| compound | space group | system | theory | remark | result |
|---|---|---|---|---|---|
| IrLaO3 | Pnma, no. 62 | p-type carriers | HSE06+SOC | - | Seebeck coefficient S at T = 600 K and doping concentration 1e+18 cm⁻³ 696 μV/K; Seebeck coefficient S at T = 600 K and doping concentration 1e+19 cm⁻³ 498 μV/K; Seebeck coefficient S at T = 600 K and doping concentration 1e+20 cm⁻³ 303 μV/K; Seebeck coefficient S at T = 600 K and doping concentration 1e+21 cm⁻³ 134 μV/K |
| Al2SiO5 | Pnnm | electrons | r2SCAN+SOC | - | Seebeck coefficient S at T = 600 K and doping concentration 1e+18 cm⁻³ -485 μV/K; Seebeck coefficient S at T = 600 K and doping concentration 1e+19 cm⁻³ -290 μV/K; Seebeck coefficient S at T = 600 K and doping concentration 1e+20 cm⁻³ -118 μV/K |
| YCrO4F | C2/m | electrons | r2SCAN+SOC | - | Seebeck coefficient S at T = 600 K and doping concentration 1e+18 cm⁻³ -699 μV/K; Seebeck coefficient S at T = 600 K and doping concentration 1e+19 cm⁻³ -501 μV/K; Seebeck coefficient S at T = 600 K and doping concentration 1e+20 cm⁻³ -307 μV/K; Seebeck coefficient S at T = 600 K and doping concentration 1e+21 cm⁻³ -139 μV/K |
| FeMg2Na2H8 | Pbam, no. 55 | p-type carriers | r2SCAN+SOC | The holes are so heavy that they may hop rather than move in bands, which the calculation assumes | Seebeck coefficient S at T = 600 K and doping concentration 1e+18 cm⁻³ 851 μV/K; Seebeck coefficient S at T = 600 K and doping concentration 1e+19 cm⁻³ 652 μV/K; Seebeck coefficient S at T = 600 K and doping concentration 1e+20 cm⁻³ 454 μV/K; Seebeck coefficient S at T = 600 K and doping concentration 1e+21 cm⁻³ 259 μV/K |